{"formula": "copper(II) tetracyanoborate", "case": "2D sheet", "xc": "r2SCAN+D4", "formation energy [eV/atom]": 0.34}
{"formula": "Pt2B", "sg": "Pnnm", "xc": "vdW-DF3-opt1", "computed band gap [eV]": 0.00}
{"formula": "MgMoN2", "sg": "P63/mmc", "case": "Sr substituting for Mo, 1 in 8", "xc": "HSE12s", "computed gap between filled and empty levels [eV]": 0.000}
{"formula": "Ni5Ga2Si", "sg": "I4/mmm", "xc": "HSE06", "computed band gap [eV]": 0.00}
{"formula": "zinc peroxide", "sg": "Pa-3", "case": "(001) surface, 4.9 Å film", "xc": "HSE12", "computed smallest direct gap [eV]": 4.688}
{"formula": "InAl2P3", "sg": "Cc", "xc": "GFN1-xTB (tight binding)", "bulk modulus [GPa]": 69}
{"formula": "ordered Nb2Te0.5S2.5", "sg": "Cm", "xc": "PBEsol", "mean distance from Te to its 4 nearest neighbours [Å]": 2.748, "mean distance from S to its 4 nearest neighbours [Å]": 2.515}
{"formula": "VFe4AlSi2", "sg": "R-3m", "case": "(11-20) surface, 3.9 Å film", "xc": "PBEsol", "remark": "doubtful", "surface energy [J/m2]": 2.64}
{"formula": "Ag2S3", "sg": "Fdd2", "case": "(100) surface, 9.0 Å film", "xc": "HSE06", "electron affinity [eV]": 4.49}
{"formula": "cubic LaMn7O12", "case": "Co_{Mn} center (4-fold site), 1 in 14", "xc": "r2SCAN", "density of states within about 0.4 eV of the Fermi level [states/eV per atom]": 0.156, "spin polarisation near the Fermi level [%]": 99.11, "net spin moment of the cell [μB]": 54, "largest spin moment on one atom [μB]": 3.631}
{"formula": "Cs3K3Te2SSe3", "sg": "R3", "xc": "r2SCAN", "electron effective mass [m_e]": 0.42}
{"formula": "Ru2Ni2Cu", "sg": "I4/mmm", "case": "(110) surface, 5.5 Å film", "xc": "BEEF-vdW", "remark": "doubtful: it includes the strain energy of another functional's geometry", "surface energy [J/m2]": 2.38}
{"formula": "KNa2P", "sg": "Fm-3m", "case": "(110) surface, 10.1 Å film", "xc": "LDA", "remark": "doubtful: it includes the strain energy of another functional's geometry", "surface energy [J/m2]": 0.56}
{"formula": "Ga3B2NP4", "sg": "R3m", "case": "(11-20) surface, 6.9 Å film", "xc": "HSE06", "computed band gap [eV]": 1.60}
{"formula": "Ca2MgRuO6", "sg": "C2/m", "case": "Li_{Mg} center, 1 in 4", "xc": "r2SCAN+rVV10", "remark": "doubtful: it includes the strain energy of another functional's geometry", "substitution energy [eV]": 3.12}
{"formula": "orthorhombic SiP2", "sg": "Pnma", "case": "sheet, 1 layer", "xc": "r2SCAN+D3(BJ)", "electron affinity [eV]": 4.15}